Computed values

compound	case	functional	remark	result
MgSiO3 (amorphous)	reaction Mg-O + HF → Mg-F + H-O of one molecule with one Mg-O bond, at one 2.03 Å bond picked as typical, with the attacked Mg bonded to 5 O, and the leaving O to 1 Si and 2 Mg at angles of 121° and 124° to the bond, before the molecule comes	r²SCAN+rVV10	a learned potential made the glass	Bader charge of the attacked Mg 1.70 e; Bader charge of the leaving O -1.64 e
CaMgSi2O6 (amorphous)	reaction Mg-O + H2O → Mg-OH + H-O of one molecule with one Mg-O bond, at one 1.97 Å bond picked as typical, with the attacked Mg bonded to 6 O, and the leaving O to 1 Si, 1 Mg and 1 Ca at angles of 101° and 129° to the bond, at the transition state	r²SCAN+rVV10	a learned potential made the glass; other bonds change too; the attacked bond doesn't fully break	Bader charge of the attacked Mg 1.69 e; Bader charge of the leaving O -1.50 e; Bader charge of the molecule's O -1.43 e; Bader charge of the transferred H 0.65 e